MgLa2CoCd (P4/mmm) by mBEEF => theoretical band gap 0.00 eV
Pb4SnSe2Te3 (R3m), external pressure of 4 GPa by HSE06 hybrid DFT => theoretical band gap 0.45 eV
Ta5Nb3 (P4/mmm), +1.5% biaxial strain in the (001) plane by WC => theoretical band gap 0.00 eV
ordered Al2Sn0.5Si0.5Te (I-4) by r2SCAN meta-GGA => theoretical band gap 1.26 eV
C11H24Cl6Al2Te2 (P-1) by HSE06+D3 => theoretical band gap 5.26 eV
ordered Ga0.625Al0.375P (R3m) by r2SCAN meta-GGA => theoretical band gap 1.71 eV
CsSnH (P21/m) by r2SCAN meta-GGA => theoretical band gap 0.76 eV
BaCa2Zn11 (Immm) by HSE06 hybrid DFT => theoretical band gap 0.00 eV
C32H34N2O2S2 (P-1), external pressure of 1.5 GPa by rVV10 (remark: doubtful: the cell isn't fully relaxed) => theoretical band gap 0.64 eV
PtNb2S4Se2 (C2/m) by HSE06+D3(BJ) => theoretical band gap 0.00 eV
MgB2GeO6 (R-3), external pressure of 4 GPa by HSE06 hybrid DFT => theoretical band gap 6.77 eV
AlInB8P6Sb4 (Pm), -2% uniaxial strain along [010] by HSE06 hybrid DFT => theoretical band gap 0.49 eV
WSb2 (Pnnm) by DFT (PBEsol) => theoretical band gap 0.00 eV
SnGeS4, sheet by vdW-DF-cx => theoretical band gap 0.92 eV
Ni2SiO4 spinel by r2SCANh => theoretical band gap 3.94 eV
CoPd (R-3m), external pressure of 6 GPa by PBEsol+SOC => theoretical band gap 0.00 eV [measured: Pd0.5Co0.5 (alloy) at ambient pressure: band gap 0 eV (metallic, no gap)]
Ta4Se3S5 (Cm), Cm order with 50% unlike pairs by HSE06+D3(BJ) => theoretical band gap 0.00 eV
CoCu11 (C2/m), (010) in-plane biaxial strain of +4.5%, no out-of-plane cell relaxation by HSE06 hybrid DFT => theoretical band gap 0.00 eV
SrRuFeO6 (P312) by B3LYP => theoretical band gap 1.76 eV
SrO2 (I4/mmm), uniaxially strained by +1% along [100] by HSE06 hybrid DFT => theoretical band gap 4.54 eV
C8H6Te2 (P21/c), external pressure of 1 GPa by rVV10 => theoretical band gap 1.55 eV
AlRu7 (Fm-3m) by rSCAN => theoretical band gap 0.00 eV
Na6Si2O7 (P2/c), +1% (001) biaxial strain by r2SCAN meta-GGA => theoretical band gap 3.98 eV
LaY5As6 (C2/m), (010) in-plane biaxial strain of +2%, no out-of-plane cell relaxation by DFT (PBEsol) => theoretical band gap 0.00 eV